Calculations on CaO (space group Fm-3m) (in shear on (001) along [110], other stresses relaxed) with DFT-r2SCAN (remark: not checked against measurements) yield a γ_eng at τ_peak of 28 %. Calculations on WS2 (space group P63/mmc) (2H polytype, in shear on (0001) along [1-100], other stresses relaxed) with r²SCAN+rVV10 (remark: not checked against measurements) yield a γ_eng at τ_peak of 5.2 %. With RPBE, we obtain for AlN (space group F-43m) (sheared along [11-2] on (111), cell otherwise free to relax) (remark: not checked against measurements) a γ_eng at τ_peak of 36.8 %. With DFT-r2SCAN, we obtain for PtAl2 (space group Fm-3m) (fluorite-type structure, in shear on (110) along [1-10], other stresses relaxed) (remark: not checked against measurements; in r2SCAN an instability sets in before the peak; the crystal gives way abruptly) a γ_eng at τ_peak of 42.9 %. With DFT-PBEsol, we obtain for AuSn (space group P6_3/mmc) (NiAs structure, sheared on the (10-10) plane in the [-12-10] direction, all other stresses zero) (remark: not checked against measurements; in r2SCAN an instability sets in before the peak) a γ_eng at τ_peak of 35 %. With RPBE, we obtain for ZrN (space group Fm-3m) (sheared along [1-10] on (110), cell otherwise free to relax) (remark: not checked against measurements; in r2SCAN an instability sets in before the peak) a γ_eng at τ_peak of 17.5 %. With DFT-PBEsol, we obtain for InP (space group P6_3mc) (wurtzite phase, under pure shear stress on the (0001) plane in the [2-1-10] direction) (remark: not checked against measurements) a γ_eng at τ_peak of 28 %. Calculations on Cu3Sn (space group Pmmn) (D0ₐ-type (b < c < a), shear on the (010) plane in the [001] direction, all other stresses relaxed to zero) with DFT-PBEsol (remark: not checked against measurements) yield a γ_eng at τ_peak of 12.2 %. With DFT-r2SCAN, we obtain for SiC (space group P63mc) (6H polytype, in shear on (10-10) along [-12-10], other stresses relaxed) (remark: not checked against measurements) a γ_eng at τ_peak of 28 %. Calculations on RhAl (space group Pm-3m) (sheared along [001] on (110), cell otherwise free to relax) with RPBE (remark: not checked against measurements; in r2SCAN an instability sets in before the peak) yield a γ_eng at τ_peak of 28 %. Calculations on NbAl3 (space group I4/mmm) (D0₂₂, (001)[010] shear, other stress components relaxed) with DFT-r2SCAN (remark: not checked against measurements; in r2SCAN an instability sets in before the peak) yield a γ_eng at τ_peak of 31.5 %. Calculations on InAs (space group F-43m) (sheared along [1-10] on (110), cell otherwise free to relax) with DFT-r2SCAN (remark: not checked against measurements; another distortion may set in much earlier) yield a γ_eng at τ_peak of 42 %.